First-principles data

r2SCAN+rVV10 run on L12 TaCo3 [Pm-3m] finished: density of states within about 0.4 eV of the Fermi level = 0.819 states/eV per atom
r2SCAN run on Y2C electride [R-3m], (10-11) surface, 6.1 Å thick layer finished: surface energy = 1.26 J/m2
MACE-MPA-0 (machine-learned potential) run on Ti2Ag3AuGa2 [P4mm] finished: shear modulus (Hill average) = 22.76 GPa, Young's modulus (Hill average) = 62.85 GPa, highest zone-centre vibration of the computed cell = 197.2 cm⁻¹, energy of mixing from TiAu2Ga and TiAg2Ga in the P4/mmm structure = -9.612 meV/atom, Poisson's ratio (Hill average) = 0.381, longitudinal speed of sound in a polycrystal = 3.590 km/s
r2SCAN run on NaFeGe2O6 pyroxene, point defect v_O^{0} (2-fold site), 40-atom host supercell (remark: not the ground state) finished: calculated widest gap near the Fermi level = 1.049 eV, calculated gap between filled and empty levels = 1.049 eV
r2SCAN run on TiCu5Au4 [C2/m] finished: density = 13.32 g/cm³, mean distance to the nearest neighbour = 2.670 Å, lattice constant a = 8.391 Å, lattice constant b = 3.885 Å, lattice constant c = 8.842 Å, β of the conventional cell = 93.66 °
BEEF-vdW run on LuAgSn, (10-10) film, about 8 Å thick finished: work function = 4.70 eV
EAM (force field) run on Fe2Pt4Pd3 [C2/m] finished: lowest optical phonon at the zone centre (negative if imaginary) = 67.49 cm⁻¹
PBEsol run on CrWN2 [R3m] (remark: not the ground state) finished: density of states within about 0.2 eV of the Fermi level = 0.745 states/eV per atom, mean Fermi velocity = 2.523 10⁵ m/s, spin polarisation near the Fermi level = 37.40 %, largest spin moment on one atom = 1.232 μB
revTPSS run on InAl4Sb5 [I-4m2] finished: hole mass (harmonic mean over directions) = 0.173 m_e
PBEsol run on Si2CN4 [Aea2] finished: calculated widest gap near the Fermi level = 4.277 eV, calculated gap between filled and empty levels = 4.277 eV
r2SCAN run on Ru2AlSi [P4/mmm], (110) surface, 8.3 Å thick layer finished: work function = 4.77 eV
r2SCAN run on Au4Cu5 [I4/mmm] finished: density of states within about 0.4 eV of the Fermi level = 0.258 states/eV per atom